{"formula": "MoV₂O₈", "case": "two-dimensional structure", "xc": "DFT (r2SCAN)", "hole mass (harmonic mean over directions) [m_e]": 5.708}
{"formula": "tetragonal ordered Hf₀.₇₅Zr₀.₂₅O₂", "sg": "I4̄2m", "xc": "PW91", "remark": "doubtful", "hole mass (harmonic mean over directions) [m_e]": 1.203}
{"formula": "tetragonal ordered Sr₀.₅Ba₀.₅ZrO₃", "sg": "I4̄2m", "xc": "DFT-PBE", "remark": "doubtful", "hole mass (harmonic mean over directions) [m_e]": 2.323}
{"formula": "orthorhombic VBiSe₄", "sg": "Cmcm", "xc": "DFT (r2SCAN)", "hole mass (harmonic mean over directions) [m_e]": 1.017}
{"formula": "orthorhombic ordered Ge₀.₂₅Si₀.₇₅O₂", "sg": "Fmm2", "case": "under 6 GPa pressure", "xc": "DFT-PBEsol", "remark": "doubtful", "hole mass (harmonic mean over directions) [m_e]": 2.082}
{"formula": "monoclinic Zn₃CdMg₂O₆", "sg": "Cm", "case": "uniaxially strained by -2.25% along [001]", "xc": "vdW-DF-cx", "hole mass (harmonic mean over directions) [m_e]": 0.753, "energy relative to the unstrained cell [meV/atom]": 1.873, "uniaxial stress, positive in tension [GPa]": -2.048}
{"formula": "ScGaAl2O6", "sg": "P-3m1", "xc": "DFT-PBE", "hole mass (harmonic mean over directions) [m_e]": 0.867, "shear modulus (Hill average) [GPa]": 100.1, "Young's modulus (Hill average) [GPa]": 256.7, "elastic constant C11 [GPa]": 321.6, "elastic constant C12 [GPa]": 157.6}
{"formula": "Mg3Be3Zn2S8", "sg": "C2/m", "case": "at 2 GPa", "xc": "DFT-PBE", "hole mass (harmonic mean over directions) [m_e]": 0.715}
{"formula": "Ga2TeSe", "sg": "P3m1", "xc": "PBE+D3(BJ)", "remark": "doubtful: the gap is so narrow that the bands may be inverted", "hole mass (harmonic mean over directions) [m_e]": 0.092}
{"formula": "monoclinic ordered GaP₀.₂As₀.₆Sb₀.₂", "sg": "Cm", "xc": "DFT (r2SCAN)", "hole mass (harmonic mean over directions) [m_e]": 0.123}
{"formula": "trigonal HfSn₂S₆", "sg": "P3̄m1", "xc": "PBE+D3(BJ)", "remark": "doubtful", "hole mass (harmonic mean over directions) [m_e]": 0.845}
{"formula": "high quartz (SiO₂)", "case": "uniaxially strained by +1.5% along [11̄00]", "xc": "PBE+D3(BJ)", "remark": "doubtful", "hole mass (harmonic mean over directions) [m_e]": 2.480}